Simulation summary

crystal; symmetry; system; theory; remark; smallest-magnitude principal value of the ²⁷Al hyperfine tensor [MHz]; aluminum-27 A-tensor principal value ranked second by magnitude [MHz]; ²⁷Al principal hyperfine constant Aii (largest in magnitude) [MHz]
wurtzite AlN; P6₃mc, No. 186; Sc–Be defect pair (Sc_Al–Be_Al), charge +1, spin 1, about C1 symmetry, nucleus: Al with 4 N at 1.86 to 1.89 Å, 1.89 Å from the atom with the most spin; HSE; the isotropic part lacks core polarization; -12.8; -14.0; -14.2